Computed values

* C (space group Fd-3m), Zn on C's site, charge 0, spin 1, about C2v symmetry: PBEsol on HSE06 geometries total spin-up minus spin-down population of the C atoms 1.75 electrons, total spin-up minus spin-down population of the Zn atoms 0.25 electrons
* m-ZrO$_2$, $\mathrm{Ti_{Zr}}$-$\mathrm{C_{O}}$ associate, defect charge +1, S = 1/2, O position (3 × Zr, d$_{avg}$ = 2.09 Å), ~C1 point symmetry: HSE06 (remark: this charge is never the stable one) total spin-up minus spin-down population of the C atoms 0.60 electrons, total spin-up minus spin-down population of the O atoms 0.25 electrons, total spin-up minus spin-down population of the Ti atoms 0.08 electrons, total spin-up minus spin-down population of the Zr atoms 0.07 electrons
* 4H-SiC, $\mathrm{P_{C}}$-$\mathrm{Mg_{Si}}$ associate, 4H, Q = +1, total spin S = 1, k-site C and k-site Si, approximate Cs site symmetry: DD-PBE0 on HSE06 geometries total spin-up minus spin-down population of the C atoms 1.65 electrons, total spin-up minus spin-down population of the Mg atoms 0.10 electrons, total spin-up minus spin-down population of the P atoms 0.13 electrons, total spin-up minus spin-down population of the Si atoms 0.12 electrons
* low quartz (SiO$_2$), $\mathrm{Hf_{Si}}$-$\mathrm{C_{Si}}$ associate, q = +1, S = 1/2, approximately C1 symmetry: HSE06 total spin-up minus spin-down population of the C atoms 0.00 electrons, total spin-up minus spin-down population of the Hf atoms 0.00 electrons, total spin-up minus spin-down population of the O atoms 1.01 electrons, total spin-up minus spin-down population of the Si atoms -0.01 electrons